{"compound": "NiSi2", "space_group": "Fm-3m, No. 225", "system": "point defect Ge_Si, chemical-potential range limited by precipitation of the pure elements or by vacancies forming spontaneously, without other compounds as competing phases", "method": "RPBE on r2SCAN geometries", "remark": "not checked against measurements", "solution energy of Ge under Ni-rich conditions, relative to bulk Ge [eV]": -0.03, "solution energy of Ge under Si-rich conditions, relative to bulk Ge [eV]": 0.44}
{"compound": "Ti2CN", "space_group": "I41/amd", "system": "interstitial Ta, an ordered alloy", "method": "RPBE on r2SCAN geometries", "remark": "not checked against measurements; it pushes an atom of Ti off its site", "E_sol(Ta) vs. bulk Ta [eV]": 8.50}
{"compound": "NbAl3", "space_group": "I4/mmm, No. 139", "system": "point defect Zr_Al, most stable of the symmetry-inequivalent sites", "method": "r²SCAN", "remark": "not checked against measurements", "dissolution energy of Zr with elemental bulk Zr and Al as reference states [eV]": 0.97}
{"compound": "Ru", "space_group": "P63/mmc, No. 194", "system": "bound vacancy–sulfur pair, relative to the vacancy-free host, S adjacent to 9 Ru, H2S as S source and H2 as by-product", "method": "r2SCAN+rVV10 on rescaled r2SCAN geometries", "remark": "not checked against measurements", "energy of solution ΔE_sol (ZPE not included) [eV]": 1.93, "impurity solution energy after r2SCAN zero-point correction [eV]": 1.83}
{"compound": "WC", "space_group": "P-6m2, No. 187", "system": "P at a vacancy trap on the C sublattice, P coordination: 6 W + 8 C, incl. E_f of the C vacancy, μ_P from P2(g), μ_C from elemental C", "method": "RPBE on rescaled r2SCAN geometries", "remark": "not checked against measurements", "energy of solution ΔE_sol (ZPE not included) [eV]": 0.49, "impurity solution energy after r2SCAN zero-point correction [eV]": 0.56}
{"compound": "an extra Rh atom in amorphous GeS2", "system": "charge +1, Fermi level at mid-gap, mean over cells' lowest sites", "method": "r²SCAN", "remark": "not checked against measurements; a learned potential made the glass; the guest binds to a flaw of the glass in some cells; the glass settled further in some cells", "solution energy with bulk rhodium as the reference state [eV]": 0.03, "solution energy relative to an isolated Rh atom [eV]": -5.38}
{"compound": "HfB2", "space_group": "P6/mmm, No. 191", "system": "point defect Rh_B", "method": "optB86b-vdW on r2SCAN geometries", "remark": "not checked against measurements; may not be converged with the cell's size", "dissolution energy of Rh with elemental bulk Rh and B as reference states [eV]": 4.45}
{"compound": "TiSi", "space_group": "Pnma, No. 62", "system": "point defect Be_i", "method": "RPBE on r2SCAN geometries", "remark": "not checked against measurements", "E_sol(Be) vs. bulk Be [eV]": 1.90}
{"compound": "ScAl", "space_group": "Pm-3m, No. 221", "system": "point defect Cr_Sc", "method": "optB86b-vdW on r2SCAN geometries", "remark": "not checked against measurements", "dissolution energy of Cr with elemental bulk Cr and Sc as reference states [eV]": 1.56}
{"compound": "TaN", "space_group": "P-62m, No. 189", "system": "point defect Si_N", "method": "PBEsol on r2SCAN geometries", "remark": "not checked against measurements; may not be converged with the cell's size", "dissolution energy of Si with bulk Si and N2 as reference states [eV]": 6.45}
{"compound": "Pd2Si", "space_group": "P-62m, No. 189", "system": "point defect Zr_Si, most stable of the symmetry-inequivalent sites, chemical-potential limits from the pure elements or the onset of spontaneous vacancies, other compounds neglected", "method": "RPBE on r2SCAN geometries", "remark": "not checked against measurements", "solution energy of Zr under Pd-rich conditions, relative to bulk Zr [eV]": -1.56, "solution energy of Zr under Si-rich conditions, relative to bulk Zr [eV]": 0.43}
{"compound": "Mo3Si", "space_group": "Pm-3n, No. 223", "system": "point defect Zr_Si", "method": "optB86b-vdW on r2SCAN geometries", "remark": "not checked against measurements", "dissolution energy of Zr with elemental bulk Zr and Si as reference states [eV]": 2.44}
{"compound": "Nb2N", "space_group": "P-31m, No. 162", "system": "point defect Ge_N, most stable of the symmetry-inequivalent sites", "method": "PBEsol on r2SCAN geometries", "remark": "not checked against measurements", "dissolution energy of Ge with bulk Ge and N2 as reference states [eV]": 5.66}
{"compound": "strontium interstitial in amorphous La2O3", "system": "defect charge +2, EF at mid-gap, mean over cells (lowest-energy site in each)", "method": "r2SCAN+rVV10 on r2SCAN geometries", "remark": "not checked against measurements; a learned potential made the glass; the glass settled further in some cells", "solution energy with bulk strontium as the reference state [eV]": -5.08, "solution energy relative to an isolated Sr atom [eV]": -7.06}
{"compound": "Ni3Si", "space_group": "Pm-3m, No. 221", "system": "point defect Li_Ni, chemical-potential range limited by precipitation of the pure elements or by vacancies forming spontaneously, without other compounds as competing phases", "method": "optB86b-vdW on r2SCAN geometries", "remark": "not checked against measurements", "solution energy of Li under Ni-rich conditions, relative to bulk Li [eV]": 0.28, "solution energy of Li under Si-rich conditions, relative to bulk Li [eV]": -0.32}
{"compound": "Ta", "space_group": "P42/mnm", "system": "interstitial Rh", "method": "r²SCAN", "remark": "not checked against measurements", "E_sol(Rh) vs. bulk Rh [eV]": 1.70}
{"compound": "Mo2C", "space_group": "Pbcn", "system": "Mn on C's site", "method": "PBEsol on r2SCAN geometries", "remark": "not checked against measurements", "solution energy of Mn relative to bulk Mn and diamond [eV]": 4.45}
{"compound": "Ti2AlC", "space_group": "P63/mmc, No. 194", "system": "point defect F_i, most favorable position, F surrounded by 3 Al and 2 Ti atoms, supplied by HF decomposition with H2 evolution", "method": "r²SCAN", "remark": "not checked against measurements", "energy of solution ΔE_sol (ZPE not included) [eV]": -0.39, "solution energy E_sol including zero-point energy [eV]": -0.47}
{"compound": "V2N", "space_group": "P-31m, No. 162", "system": "point defect Si_N, most stable of the symmetry-inequivalent sites, chemical-potential limits from the pure elements or the onset of spontaneous vacancies, other compounds neglected", "method": "PBEsol on r2SCAN geometries", "remark": "not checked against measurements", "solution energy of Si under V-rich conditions, relative to bulk Si [eV]": 2.40, "solution energy of Si under N-rich conditions, relative to bulk Si [eV]": 5.77}
{"compound": "Ta2N", "space_group": "P-31m, No. 162", "system": "point defect Zn_Ta", "method": "RPBE on r2SCAN geometries", "remark": "not checked against measurements", "dissolution energy of Zn with elemental bulk Zn and Ta as reference states [eV]": 2.18}
{"compound": "an extra Ru atom in amorphous La2Hf2O7", "system": "charge +3, Fermi level at mid-gap, mean over cells' lowest sites", "method": "r²SCAN", "remark": "not checked against measurements; a learned potential made the glass; the glass settled further in some cells", "solution energy with bulk ruthenium as the reference state [eV]": 3.34, "solution energy relative to an isolated Ru atom [eV]": -2.93}
{"compound": "Pt", "space_group": "Fm-3m, No. 225", "system": "point defect Ar_i, minimum-energy Ar_Pt kick-out configuration, Ar adjacent to 13 Pt, Pt host atoms displaced from lattice sites, Ar from Ar gas", "method": "r²SCAN", "remark": "not checked against measurements; run without spin, though r2SCAN would give the crystal moments; the small cell strains the interstitial, raising its energy", "energy of solution ΔE_sol (ZPE not included) [eV]": 10.51, "solution energy E_sol including zero-point energy [eV]": 10.55}
{"compound": "antimony interstitial in amorphous Ru80P20", "system": "initially placed in the largest voids and relaxed, averaged over sites", "method": "PBEsol on r2SCAN geometries", "remark": "not checked against measurements; a learned potential made the glass", "solution energy with bulk antimony as the reference state [eV]": 0.86}
{"compound": "RhAl", "space_group": "Pm-3m, No. 221", "system": "point defect Pt_Al, chemical-potential range limited by precipitation of the pure elements or by vacancies forming spontaneously, without other compounds as competing phases", "method": "RPBE on r2SCAN geometries", "remark": "not checked against measurements", "solution energy of Pt under Rh-rich conditions, relative to bulk Pt [eV]": 0.14, "solution energy of Pt under Al-rich conditions, relative to bulk Pt [eV]": 1.73}
{"compound": "Mo3Al", "space_group": "Pm-3n", "system": "Co on Al's site", "method": "r²SCAN", "remark": "not checked against measurements", "dissolution energy of Co with elemental bulk Co and Al as reference states [eV]": 1.62}
{"compound": "HfN", "space_group": "Fm-3m", "system": "Fe on Hf's site, rich limits set by the pure elements or spontaneous vacancies, ignoring other compounds", "method": "r²SCAN", "remark": "not checked against measurements", "solution energy of Fe under Hf-rich conditions, relative to bulk Fe [eV]": 2.43, "solution energy of Fe under N-rich conditions, relative to bulk Fe [eV]": 1.54}
{"compound": "Ti5Si3", "space_group": "P63/mcm, No. 193", "system": "point defect Cd_Ti, most stable of the symmetry-inequivalent sites, chemical-potential limits from the pure elements or the onset of spontaneous vacancies, other compounds neglected", "method": "PBEsol on r2SCAN geometries", "remark": "not checked against measurements", "solution energy of Cd under Ti-rich conditions, relative to bulk Cd [eV]": 1.85, "solution energy of Cd under Si-rich conditions, relative to bulk Cd [eV]": 0.51}
{"compound": "Os", "space_group": "P63/mmc, No. 194", "system": "bound vacancy–nitrogen pair, N coordinated by 3 Os, vacancy formation energy included, N referenced to gas-phase N2", "method": "PBEsol on rescaled r2SCAN geometries", "remark": "not checked against measurements", "energy of solution ΔE_sol (ZPE not included) [eV]": 4.31, "impurity solution energy after r2SCAN zero-point correction [eV]": 4.33}
{"compound": "Nb", "space_group": "Im-3m", "system": "interstitial F, most stable site, F next to 6 Nb, F taken from F2 gas", "method": "PBEsol on rescaled r2SCAN geometries", "remark": "not checked against measurements", "energy of solution ΔE_sol (ZPE not included) [eV]": -1.72, "impurity solution energy after r2SCAN zero-point correction [eV]": -1.69}
{"compound": "MoP", "space_group": "P-6m2, No. 187", "system": "point defect Pd_Mo", "method": "RPBE on r2SCAN geometries", "remark": "not checked against measurements", "dissolution energy of Pd with elemental bulk Pd and Mo as reference states [eV]": 1.65}
{"compound": "PtAl2", "space_group": "Fm-3m, No. 225", "system": "point defect Si_Al", "method": "PBEsol on r2SCAN geometries", "remark": "not checked against measurements", "dissolution energy of Si with elemental bulk Si and Al as reference states [eV]": 0.28}
{"compound": "gallium interstitial in amorphous Hf41Si11N48", "system": "initially placed in the largest voids and relaxed, averaged over sites", "method": "r²SCAN", "remark": "not checked against measurements; a learned potential made the glass", "solution energy with bulk gallium as the reference state [eV]": 0.97}